Computed values

formula & symmetry & theory & density of states N(E) averaged over approximately E$_F$ ± 0.4 eV [states/eV per atom] \\
\hline
trigonal Hf$_4$TaSe$_5$Te$_5$ & P3m1 & r2SCAN+D3(BJ)-ATM & 0.275 \\
A15 Ta$_3$Au & Pm-3n & HSE06 hybrid DFT & 0.909 \\